Calculated properties

compound  system  method  remark  total mass-weighted distortion ΔQ (0/-1) [amu^½ Å]  ΔR_max between charge states 0 and -1 [Å]
monoclinic hafnium dioxide  H interstitial defect paired with a H interstitial defect, net spin 0 μB at charge 0 and 1 μB at charge -1  r2SCAN  one charge is never the lowest (negative U); one charge would lose its carrier to a band  2.23  0.91